Simulation summary

We ran r2SCAN+rVV10 on the (100) surface of FePtCu2 (I-4m2) (7.4 Å film) and found that its magnetization M is 0.89 μB/atom.

We ran r2SCAN on triclinic SrBaCdPbTe4 (P-1) and found that its orientationally averaged effective hole mass (harmonic average) is 0.572 m0.

We ran PET-MAD-S 1.6 (machine-learned potential) on tetragonal Ag4Zn5Al (P4/mmm) and found that its Hill shear modulus is 19.46 GPa, its Young's modulus (Voigt–Reuss–Hill average) is 54.39 GPa, its elastic tensor component C11 is 129.7 GPa, its elastic tensor component C12 is 60.75 GPa, its elastic tensor component C13 is 80.15 GPa and its elastic tensor component C33 is 95.92 GPa.

We ran HSE06 on cubic Pd6AlIn (Fm-3m) and found that its bulk modulus K is 162 GPa.

When the (100) surface of Y3Sn7 (Cmmm) (8.7 Å film) is calculated with LDA, the electron work function is 3.86 eV.

We ran vdW-DF3-opt1 on Ca_La (next to 6 La, 2 Mg and 6 Zn) in orthorhombic MgLa4Zn3 (Pmmm) (substituted fraction x = 1/16) and found that its N(E) within ~0.4 eV of E_F is 0.967 states/eV per atom.

When monoclinic SrPdIn4 (P2_1/m) is calculated with WC, the N(E) within ~0.4 eV of E_F is 0.404 states/eV per atom.

We ran r2SCAN+SOC on neutral V_Y (14-fold site) in tetragonal Mg3Y4Ir (P4/mmm) (relative to the pure elements, supercell of 32 atoms) (remark: doubtful: it includes the strain energy of another functional's geometry) and found that its E_f is 1.77 eV.

We ran r2SCAN on In_Ca (site 2 of 2) in two-layer pseudowollastonite (CaSiO3) (substituted fraction x = 1/6) and found that its calculated largest gap near E_F is 2.466 eV and its calculated energy separation between the highest filled and lowest empty states is 0.780 eV.

When La2RuNi3Si4 (P-4m2) is calculated with r2SCAN, the N(E) within ~0.4 eV of E_F is 0.459 states/eV per atom.

We ran r2SCAN+SOC on the orthorhombic YTaO4 (110) surface (Pmn2_1) (film thickness 9.7 Å) (remark: doubtful: the cells may differ in a second way, such as a distortion that only some of them made, so their differences needn't come from the stated change) and found that its calculated energy band gap is 3.58 eV. As measured, bulk YTaO4 (phase not stated) has an optical gap of 5.2 eV (luminescence excitation spectrum).

We ran HISS on tetragonal Sr3Nb2O7 (I4/mmm) and found that its N(E) within ~0.4 eV of E_F is 0.191 states/eV per atom.

We ran HSE06 on the tetragonal CaLa4N4 (001) surface (I4/m) (film thickness 7.9 Å) (remark: doubtful: it includes the strain energy of another functional's geometry) and found that its E_surf is 0.59 J m⁻².

When the tetragonal Zr2PtGe2 (100) surface (P4/mbm) (film thickness 6.5 Å) is calculated with HSE06, the ionization energy is 3.90 eV.

We ran PET-MAD-S 1.6 (machine-learned potential) on the orthorhombic BaPd2Al (100) surface (Pmmn) (film thickness 8.6 Å) and found that its E_surf is 1.00 J m⁻².

We ran HSE06 on the rhombohedral SnGe4S4Te (11-20) surface (R3m) (film thickness 7.8 Å) and found that its calculated minimum direct band gap is 1.323 eV.

When a freestanding sheet of monoclinic MgVI4 (P2/m) (2-layer slab) is calculated with HSE06+D3, the magnetization M is 0.50 μB/atom.

When a neutral S-on-Te antisite in MoVS3Te (P-6m2) (36-atom cell, from the pure elements) is calculated with r2SCAN+D3(BJ), the E_f is -1.61 eV.

When Sn3AsTe2 (C2/m) is calculated with HSE06, the N(E) within ~0.2 eV of E_F is 0.417 states/eV per atom.

We ran rSCAN on triclinic HfZrSi4 (P-1) (remark: doubtful: it includes the strain energy of another functional's geometry) and found that its ΔE_mix vs. Cmcm HfSi2 and Cmcm ZrSi2 is 0.217 meV/atom.

When W2S3Te (P2/m) is calculated with HISS, the calculated minimum direct band gap is 1.868 eV and the orientationally averaged effective hole mass (harmonic average) is 0.737 m0.

We ran r2SCAN on monoclinic MgOsO4 (P2/c) and found that its average distance d_avg from Os to the 6 nearest atoms is 1.924 angstrom.

When W_Ag (5-fold site) in tetragonal Ag6GeSO8 (I4_1/amd) (substituted fraction x = 1/12) is calculated with r2SCAN, the substitution energy E_sub is 0.61 eV.

When rhombohedral GaAl7As4Sb4 (R3m) is calculated with MGGAC, the calculated largest gap near E_F is 1.371 eV and the calculated energy separation between the highest filled and lowest empty states is 1.371 eV.